When t-phase HfO$_{2}$ (space group P42/nmc) with 3.12 cation% Ca and 6.25 cation% Ta (fully relaxed Hf$_{29}$Ta$_{2}$CaO$_{64}$ supercell, one special quasi-random structure) is calculated with r2SCAN+rVV10 (remark: the tetragonal cell is distorted, and is tetragonal only on average), the effective coordination number around Ta is 5.7, the average bond length of Ta is 1.981 Å, the effective coordination number around Hf is 6.8, the average bond length of Hf is 2.138 Å, the effective coordination number around Ca is 7.9 and the average bond length of Ca is 2.358 Å.